DFT results

AuInSSe (R3m) / DFT (LDA) / density of electronic states g(E) within roughly 0.2 eV on either side of the Fermi level 0.468 states/eV per atom / mean magnitude of the group velocity on the Fermi surface 5.736 10⁵ m/s
Sc2CO (R-3m) / DFT (LDA) (remark: doubtful) / density of electronic states g(E) within roughly 0.2 eV on either side of the Fermi level 0.093 states/eV per atom
Ni3Pt (Pm-3m), keeping the Ni3Fe lattice / revPBE / density of electronic states g(E) within roughly 0.2 eV on either side of the Fermi level 1.520 states/eV per atom / spin polarization ratio near the Fermi energy -68.16 % / maximum site-projected spin moment 0.715 μB
VSSe (P-6m2), biaxial ε_∥ = +1%, (0001) plane / r2SCAN+rVV10 / density of electronic states g(E) within roughly 0.2 eV on either side of the Fermi level 0.233 states/eV per atom / spin polarization ratio near the Fermi energy -29.85 % / maximum site-projected spin moment 1.048 μB
Ni4AgZn5 (P4/mmm), +1.5% uniaxial strain along [110] / DFT (LDA) / density of electronic states g(E) within roughly 0.2 eV on either side of the Fermi level 0.378 states/eV per atom
CrAu7 (Fm-3m) / optB88-vdW / density of electronic states g(E) within roughly 0.2 eV on either side of the Fermi level 0.311 states/eV per atom / spin polarization ratio near the Fermi energy -23.80 % / maximum site-projected spin moment 3.790 μB
Zr2PtCu (P4/mmm) / RPBE / density of electronic states g(E) within roughly 0.2 eV on either side of the Fermi level 0.950 states/eV per atom / mean magnitude of the group velocity on the Fermi surface 3.480 10⁵ m/s
Nb3V3Sn2 (R32), +1.6% (0001) biaxial strain, out-of-plane dimension fixed / DFT-PBE / density of electronic states g(E) within roughly 0.2 eV on either side of the Fermi level 1.310 states/eV per atom
NbCrGe (P-62m), +4.5% strain along the [0001] axis, no transverse cell relaxation / DFT-PBEsol / density of electronic states g(E) within roughly 0.2 eV on either side of the Fermi level 0.645 states/eV per atom / strain energy E_s 22.80 meV atom⁻¹ / stress along the uniaxial loading direction (positive for tension) 11.20 GPa
B2 CoTi (Pm-3m) / DFT-PBE / density of electronic states g(E) within roughly 0.2 eV on either side of the Fermi level 0.858 states/eV per atom / mean magnitude of the group velocity on the Fermi surface 3.482 10⁵ m/s / spin polarization ratio near the Fermi energy 47.14 % / maximum site-projected spin moment 0.964 μB
MnRu (Pm-3m) / DFT-PBEsol (remark: doubtful) / density of electronic states g(E) within roughly 0.2 eV on either side of the Fermi level 0.642 states/eV per atom / mean magnitude of the group velocity on the Fermi surface 4.938 10⁵ m/s
CoNiGeSi (Pm), -2.4% [100] uniaxial strain / DFT-PBEsol / density of electronic states g(E) within roughly 0.2 eV on either side of the Fermi level 0.312 states/eV per atom / strain energy E_s 2.216 meV atom⁻¹ / stress along the uniaxial loading direction (positive for tension) -2.396 GPa
EuSrS2 (P4/mmm) / DFT-PBE / density of electronic states g(E) within roughly 0.2 eV on either side of the Fermi level 0.416 states/eV per atom / mean magnitude of the group velocity on the Fermi surface 1.239 10⁵ m/s / spin polarization ratio near the Fermi energy 85.93 % / maximum site-projected spin moment 6.760 μB
ScBN2 (P-6m2) / DFT (r2SCAN) / density of electronic states g(E) within roughly 0.2 eV on either side of the Fermi level 0.344 states/eV per atom / mean magnitude of the group velocity on the Fermi surface 1.848 10⁵ m/s
Rh (Fm-3m) / SCAN / density of electronic states g(E) within roughly 0.2 eV on either side of the Fermi level 1.184 states/eV per atom / mean magnitude of the group velocity on the Fermi surface 6.598 10⁵ m/s / Voigt–Reuss–Hill shear modulus 173.3 GPa / Young's modulus E in the Hill approximation 435.0 GPa / stiffness matrix element C11 474.2 GPa / stiffness matrix element C12 206.4 GPa; vs measured: shear modulus 147 GPa (fcc, 298 K, annealed), Young's modulus 379 GPa (fcc), C11 413 GPa (single crystal), C12 194 GPa (fcc, 300 K)
MgLiSn (F-43m) / DFT-PBE / density of electronic states g(E) within roughly 0.2 eV on either side of the Fermi level 0.446 states/eV per atom / mean magnitude of the group velocity on the Fermi surface 8.265 10⁵ m/s / Voigt–Reuss–Hill shear modulus 13.18 GPa / Young's modulus E in the Hill approximation 34.97 GPa / stiffness matrix element C11 48.35 GPa / stiffness matrix element C12 26.18 GPa
C54 titanium disilicide, 5 GPa / LAK / density of electronic states g(E) within roughly 0.2 eV on either side of the Fermi level 0.323 states/eV per atom
PdNiSi2 (Pmc2_1) / WC / density of electronic states g(E) within roughly 0.2 eV on either side of the Fermi level 0.275 states/eV per atom
LiCuSi2 (Cmcm) / DFT (LDA) / density of electronic states g(E) within roughly 0.2 eV on either side of the Fermi level 0.189 states/eV per atom
ordered Ga0.5Al0.5Bi (R3m) / DFT-PBE (remark: doubtful) / density of electronic states g(E) within roughly 0.2 eV on either side of the Fermi level 0.053 states/eV per atom
Ta4VC5 (C2/m), 3 GPa / DFT-PBE / density of electronic states g(E) within roughly 0.2 eV on either side of the Fermi level 0.362 states/eV per atom
WNI, 2D form, keeping the WNBr lattice / DFT (LDA) / density of electronic states g(E) within roughly 0.2 eV on either side of the Fermi level 0.398 states/eV per atom
Ru3PtPdNi (Pmm2) / DFT-PBEsol / density of electronic states g(E) within roughly 0.2 eV on either side of the Fermi level 1.542 states/eV per atom
ZrMoCN (P3m1), +3% uniaxial strain along [0001], other dimensions held / DFT-PBEsol / density of electronic states g(E) within roughly 0.2 eV on either side of the Fermi level 0.669 states/eV per atom / mean magnitude of the group velocity on the Fermi surface 3.257 10⁵ m/s / strain energy E_s 16.02 meV atom⁻¹ / stress along the uniaxial loading direction (positive for tension) 15.17 GPa